Simulation summary

bare TiN(100), Mo(C6H6)2 adsorbed on a full inhibitor layer of bis(dimethylamino)dimethylsilane (bound by SiMe2(NMe2)2 → SiC4H12N* + C2H6N*; 1.1 per nm²), less one molecule per cell,, 1.78 nm² cell by transition-state theory on optB88-vdW//r2SCAN+rVV10 (remark: not checked against measurements; a structure isn't fully relaxed; its electronic state is in doubt; with estimated vibrations) => Arrhenius activation energy Ea,des for desorption of the intact molecule, T = 250 °C 0.91 eV, log10 of the rate coefficient for molecular desorption in s⁻¹ at 150 °C 5.6, log10 of the rate coefficient for molecular desorption in s⁻¹ at 250 °C 7.7, log10 of the rate coefficient for molecular desorption in s⁻¹ at 350 °C 9.1
atomic Cl adsorbed on Si-terminated tetragonal MoSi2(112) precovered with 8.1 Cl per nm², 1.24 nm² cell by r2SCAN+rVV10//rev-vdW-DF2 (remark: the same calculation in rev-vdW-DF2 missed its lab check on clean surfaces; the surface itself rearranges; the layer has a lower arrangement that the search missed; may include a further rebuilding of the surface) => adsorption energy E_ads (negative = bound) -2.60 eV, adsorption energy relative to that on the clean surface (positive = destabilized) 1.28 eV
clean Ru(0001) vs. hydroxylated m-ZrO2(-111) with 4.5 bridging OH/nm², initial uptake of bis(ethylcyclopentadienyl)ruthenium after the inhibitor 3-hexyne (100 Pa; a layer with a one-molecule gap in each cell wherever it stays), precursor at 10 Pa by transition-state theory on r2SCAN+rVV10 (no better than guessing on published processes) (remark: this method missed its lab check on sticking probabilities; first steps on ideal surfaces, not a film's selectivity; this approach missed its lab check on selectivity; uptake on Ru(0001) is rough; uptake on ZrO2 is rough) => log10(R_Ru(0001)/R_ZrO2) for uptake at 150 °C 11.4, log10(R_Ru(0001)/R_ZrO2) for uptake at 250 °C 9.2, log10(R_Ru(0001)/R_ZrO2) for uptake at 350 °C 7.8
wurtzite CdS [P63mc], substitutional tin impurity at the cadmium site by r2SCAN+rVV10 with HSE06 band edges (remark: a charge may not be stable; such peaks were too low in GaN) => luminescence band maximum for radiative capture of a hole by the defect with charge +1 0.64 eV
hydroxylated monoclinic HfO2(-111) (2.3 terminal OH nm⁻², 2.3 bridging OH nm⁻²), etch step *Hf + *OH + HBr(g) → *Hf-Br + H2O(g) (HBr turning OH into H2O), 1.31 nm² cell by RPBE//r2SCAN+rVV10 (remark: not checked against measurements; no saddle was found; the barrier from the intact adsorbed state is unknown) => overall energy barrier, desorption included (largest energy rise from any state to any later state) 0.48 eV
Si(001)-supported HfO2/SiO2 containing La dopants, O atom (bonded to 2 Si at 1.63 to 1.67 Å with an angle of 135°; 3.5 Å from the defect's centre; 0.9 Å into the amorphous SiO2 from the Si/SiO2 interface at the channel's lower face) at a Si dangling bond (backed by three Si) (charge 0; spin moment 1 μB; 0.7 Å into the Si from the Si/SiO2 interface at the channel's lower face) in a stack by PBEsol ΔSCF on HSE06 geometries (remark: atoms' shifts narrowly missed their lab check; one small model of the interface) => O 1s binding-energy shift excluding final-state screening, vs. the same atom with no defect 0.00 eV, contribution of final-state screening to the oxygen 1s XPS shift compared with the same atom without the defect -0.03 eV
P21/c ZrO2 with 9.38% of the cations replaced by Cd, charge-balanced by O vacancies at 4.69% site concentration, stress-free, one quasi-random Zr29Cd3O61 cell by r2SCAN+rVV10 => monoclinic angle 98.3 °, unit-cell volume per cation site 35.29 Å³
reactant-side complex (gas-phase ligand exchange, Ir(CH2CHCH2)(CO)3 + Al(CH3)3 → Ir(CH3)(CO)3 + Al(CH2CHCH2)(CH3)2), singlet by PBE0-D3(BJ)//ωB97X-D3(BJ) (remark: not checked against measurements) => H(298 K) − ΣH(free reactants, 298 K) -43.2 kJ/mol
clean Ru(0001) surface, MoO2Cl2 adsorbed on a full inhibitor layer of acetylacetone (enol) (bound by Hacac → C5H7O2* + ½ H2; 2.5 per nm²), 1.57 nm² cell by rev-vdW-DF2//r2SCAN+rVV10 (remark: not checked against measurements) => molecular adsorption energy (negative if bound) -0.77 eV
amorphous Si3N4 with 4.3 NH2 and 4.3 NH per 100 Å² of surface, inhibitor layer of ethanol (bound by EtOH → C2H5O* + H*, opening a bond of the surface), 1.16 nm² cell by optB88-vdW//r2SCAN+rVV10 (remark: r2SCAN+rVV10 missed its lab check on layers' densities and losses; one more molecule would fit; one patch of a glass that a learned potential made; sensitive to the site; the slab has a lower form; this layer may not form) => reaction energy per molecule for raising the grafting density from 0.9 to 1.7 nm⁻² -1.46 eV, reaction energy per molecule for raising the grafting density from 1.7 to 2.6 nm⁻² -0.98 eV
beta-Ga2O3 [C2/m], Co on Ga's site, charge -1, spin 3/2, on the Ga site with 6 O at a mean 2.00 Å, about Cs symmetry, nucleus: O with 2 Ga at 1.80 to 1.89 Å and 1 Co at 2.05 Å, 2.05 Å from the atom with the most spin, mean of 2 alike by HSE06 => isotropic hyperfine parameter a for ¹⁷O -14.4 MHz, uniaxial hyperfine constant b of the oxygen-17 nucleus (A∥ = a + 2b) -2.65 MHz, net unpaired spin inside the atomic Voronoi polyhedron 0.043 electrons, atomic s spin population ρs (PAW sphere) 0.005 electrons, p-orbital spin population in the atom's PAW sphere 0.032 electrons
wurtzite BeO, interstitial hydrogen by HSE06 (remark: the host's gap may be too narrow) => E(+1/-1) - E_VBM 5.50 eV, E_CBM - E(+1/-1) 4.06 eV
SiMe3(OEt) adsorbed on bare β-Mo2N(001), coverage 0.69 per nm², intact by r2SCAN+rVV10 (remark: the surface is metastable, as it has a lower form) => distortion energy of the surface on adsorption 0.11 eV, E_def(adsorbate) 0.18 eV, adsorbate-surface interaction energy relative to the deformed fragments -1.64 eV, nonlocal dispersion contribution to the adsorption energy -0.66 eV
a-InZnO (In:Zn = 5:1), O atom (bonded to 3 In; 2.86 Å from the defect) at an O vacancy (charge 0; the missing O was bonded to 1 In and 2 Zn; nearest metals In at 1.7 Å, Zn at 1.7 Å, Zn at 2.6 Å, In at 3.5 Å and In at 3.6 Å) by HSE06 on r2SCAN geometries (remark: such values missed their lab check; a learned potential made the glass) => oxygen-17 quadrupolar coupling C_Q 5.45 MHz
AlH3Cl(ads) → AlH2Cl(ads) + H(ads) on CoAl(110) with mixed Al/Co termination by RPBE//rev-vdW-DF2 (remark: this method puts whole depositions too far uphill) => energy change of the surface reaction, each species adsorbed on its own -0.93 eV
amorphous Al2O3 with 7.2 OH per nm², reaction Ru(tmm)(CO)3 → Ru(tmm)(CO)2* + CO (Ru(tmm)(CO)3 = tricarbonyl(trimethylenemethane)ruthenium) at a full inhibitor layer of (dimethylamino)trimethylsilane (bound by SiMe3(NMe2) + H* → SiC3H9* + C2H7N; 2.7 per nm²), less one molecule per cell,, 1.11 nm² cell by ωB97M-V//r2SCAN+rVV10 (remark: not checked against measurements; one patch of a glass that a learned potential made; the slab has a lower form) => TS energy relative to separated reactants 0.65 eV, Ea from the adsorbed state 1.50 eV, inhibitor-induced shift in transition-state energy (inhibited minus uninhibited surface, each at its best site) -0.05 eV, energy change of reaction from isolated reactants to adsorbed products 0.51 eV, energy of the separated products relative to the separated reactants 0.64 eV
O3 on the fluorinated (111) surface of bixbyite Y2O3 carrying 3.1 bridging F atoms per nm², coverage 0.52 per nm², intact by HSE06-D3//r2SCAN+rVV10 (remark: not checked against measurements; the gap nearly closes, so it's sensitive to the cell and method) => adsorption energy (negative if bound) -0.55 eV
gaseous C7H7 (SMILES Cc1[c]cccc1) by ωB97M-V//ωB97X-D3(BJ) (remark: not checked against measurements) => IE_ad 7.83 eV
WN [Pm-3m], Ti on W's site by r2SCAN => Bader charge on Ti 1.70 e, local magnetic moment on Ti 0.0 Bohr magnetons, defect relaxation volume -0.6 Å³, shortest Ti-N interatomic distance 2.06 Å
gas-phase EI fragmentation SiFBr2 + e⁻ → [SiBr2]⁺ + F + 2e⁻ by CCSD(T)//ωB97X-D3(BJ) (remark: not checked against measurements) => thermodynamic threshold (T = 0 K) 13.89 eV
amorphous SiO2 surface bearing 4.1 OH groups per nm², WCl5 adsorbed on a full inhibitor layer of (dimethylamino)trimethylsilane (bound by SiMe3(NMe2) + H* → SiC3H9* + C2H7N; 2.8 per nm²), 1.45 nm² cell, gas at 10 Pa by transition-state theory on r2SCAN+rVV10 (remark: not checked against measurements; one patch of a glass that a learned potential made; the slab has a lower form; with estimated vibrations) => base-10 logarithm of the equilibrium fractional coverage of the intact adsorbate at 400 °C, without reactions -9.5
bare Cu(111), surface Cu atom (bonded to 9 Cu, and to N of the adsorbate; 0.1 Å above the adsorbate-free surface's top heavy atom; one of 2 alike) beside intact adsorbed N2H4, coverage 1.14 per nm² by r2SCAN on r2SCAN+rVV10 geometries => ground-state Bader charge of Cu 0.13 e, final-state partial charge on Cu from Bader analysis, including the charge of the core hole 0.64 e
SiCl3CH3 adsorbed on Ru/Si-terminated CsCl-type RuSi(110) by detailed balance with unit sticking on r2SCAN+rVV10//rev-vdW-DF2 (remark: the same calculation in rev-vdW-DF2 missed its lab check on binding energies) => desorption rate constant at 200 °C, log10(k/s⁻¹) 10.2, desorption rate constant at 300 °C, log10(k/s⁻¹) 11.2, desorption rate constant at 400 °C, log10(k/s⁻¹) 11.8
amorphous In-Zn oxide (In:Zn = 1:1), O atom (neighbours Zn at 1.85 Å (which has 3 O), In at 2.09 Å (5 O), Zn at 2.10 Å (4 O), Zn at 2.22 Å (4 O); 2.76 Å from the defect) at an O vacancy (charge 0; the missing O was bonded to 2 In and 3 Zn; nearest metals Zn at 1.7 Å, In at 2.0 Å, Zn at 2.2 Å, Zn at 2.6 Å and In at 2.6 Å) by r2SCAN (remark: such values missed their lab check; a learned potential made the glass) => oxygen-17 quadrupolar coupling C_Q -1.14 MHz, electric field gradient asymmetry parameter 0.62
3C-SiC [F-43m], substitutional phosphorus impurity at the silicon site neighboring a carbon vacancy, 3C polytype, charge +2, C3v symmetry by r2SCAN => average P–C bond length over 3 bonds to the defect P 1.826 Å, total magnetic moment (spin contribution) 1 Bohr magnetons
ZrO2:(Al,Ta) in the polar Pca2₁ phase, on 3.12% and 3.12% of cation sites respectively, stress-free, one quasi-random Zr30AlTaO64 cell, single domain, axis 1 the long one and 3 along the polarization as counted from fluorite by LDA (remark: not checked against measurements) => elastic stiffness constant C11 385 GPa, elastic stiffness constant C22 388 GPa, elastic stiffness constant C33 376 GPa, elastic stiffness constant C23 131 GPa, elastic stiffness constant C13 121 GPa, elastic stiffness constant C12 156 GPa
amorphous InGaZnO4 (cooled at 3 K/ps), Zn atom (with a share of the trapped electrons; neighbours O at 2.01, 2.02 and 2.04 Å; nearest metal In at 2.65 Å; 1.52 Å from the defect) at an O vacancy (charge 0; the missing O was bonded to 2 In, 1 Ga and 1 Zn; nearest metals Zn at 1.5 Å, In at 1.9 Å, Ga at 2.1 Å, In at 3.0 Å and Ga at 3.6 Å) by r2SCAN (remark: a learned potential made the glass; includes a lasting rearrangement of the glass) => change in s-orbital occupation in the atomic sphere relative to the same atom in the defect-free structure 0.09
gas-phase reaction Ta(NtBu)(OEt)3 → Ta(NtBu)(OEt)2 + OEt by CCSD(T)//PBE0-D3(BJ) (remark: not checked against measurements) => enthalpy of bond dissociation at 298 K 480.5 kJ/mol
amorphous In-Ga-Zn oxide (In:Ga:Zn = 1:4:1), O atom (bonded to 3 Ga; 2.75 Å from the defect) at an O vacancy (charge +2; the missing O was bonded to 1 In and 2 Ga; nearest metals Ga at 2.1 Å, Ga at 2.3 Å, Ga at 2.5 Å, In at 2.9 Å and Ga at 2.9 Å) by r2SCAN (remark: such values missed their lab check; a learned potential made the glass) => oxygen-17 quadrupolar coupling C_Q 5.72 MHz, electric field gradient asymmetry parameter 0.46
Zr4Al3 [P6/mmm], aluminum vacancy by r2SCAN + transition-state theory with r2SCAN vibrations (remark: this method missed its lab check on diffusion in compounds) => base-10 logarithm of the point-defect diffusivity (cm²/s) at 300 °C for migration within the basal plane -12.4
a-InGaZnO (In:Ga:Zn = 4:1:1) with one O atom replaced by N, at an O site originally bonded to In at 2.12 Å, In at 2.15 Å, In at 2.17 Å, In at 2.20 Å by HISS (remark: a learned potential made the glass; not checked against measurements, and a related check on crystals missed; a single hole may be bound too weakly; one site in one model) => correlation energy U including structural relaxation -0.57 eV
Pb2ZrTiO6 [R3m], substitutional zinc impurity at the zirconium site, in the growth that favours it most, with chemical potentials relative to the elements of -2.18 eV for Zn and -9.04 eV for Zr by r2SCAN with HSE06 band edges (remark: not checked against measurements) => formation energy in the -2 charge state with the Fermi level at the valence band maximum 3.36 eV, E_form (EF at midgap) -0.52 eV